DFT results

formula & space group & system & theory & calculated smallest direct gap [eV] & experiment \\
\hline
Li2PbF6 & P-31m & (11-20) surface, 10.1 Å film & HISS & 3.082 & - \\
CdZn2S2Se & R3m & - & r²SCAN+D4 & 1.254 & - \\
Sn2Te5 & C2/m & (010) surface, 10.7 Å film & HSE06 & 0.878 & - \\
TlCl (001) & Fm$\bar{3}$m & 19.0 Å film & LDA & 2.618 & bulk TlCl (Pm-3m): smallest direct gap 3.42 eV \\